Simulation summary

Within PBEsol on r2SCAN geometries, solute Cd atoms in TiB2 (space group P6/mmm, No. 191) (rich limits set by the pure elements or spontaneous vacancies, ignoring other compounds) (remark: not checked against measurements; may not be converged with the cell's size; this route is in doubt) is found to have an activation energy for interstitial diffusion at equilibrium under Ti-rich conditions, referenced to the most stable site of 9.04 eV and an activation energy for interstitial diffusion at equilibrium under B-rich conditions, referenced to the most stable site of 12.02 eV. Within PBEsol on r2SCAN geometries, dissolved Pt in NbSi2 (space group P6222) (rich limits set by the pure elements or spontaneous vacancies, ignoring other compounds) (remark: not checked against measurements) is found to have an activation energy for interstitial diffusion at equilibrium under Nb-rich conditions, referenced to the most stable site of 3.95 eV and an activation energy for interstitial diffusion at equilibrium under Si-rich conditions, referenced to the most stable site of 4.24 eV.